Calculated properties

PBEsol+DMFT run on TaNbCo4 (F-43m), 1 + 1 superlattice finished: calculated band gap = 0.00 eV
HSE06 run on sodium silver cadmium selenide NaAgCdSe2 (P3m1) finished: energy of formation = -0.73 eV per atom
PBEsol run on scandium niobium nitride ScNbN2 (R3m) finished: volume = 10.7 Å³ per atom
r2SCAN run on AgCuAlGaSe2Te2 (P2), superlattice period 2 + 2 finished: mean electron mass = 0.12 electron masses
MACE-MPA-0 (machine-learned potential) run on BaSrCaIn2Sb4 (Cm), superlattice period 1 + 1 finished: bulk modulus = 28 GPa
TASK run on delafossite CuAlO2 (R-3m) finished: onset of strong absorption (10 per μm) = 3.352 eV, reflectance at 589 nm = 14.93 %, refractive index at 589 nm = 2.260, extinction coefficient at 589 nm = 0.000, refractive index at 193 nm = 1.617, extinction coefficient at 193 nm = 0.445
r2SCAN run on Ga2PAs (Cm) finished: volume = 21.5 Å³ per atom
HSE06 run on MgCoPtSi2 (Amm2), 2 + 2 superlattice finished: calculated band gap = 0.00 eV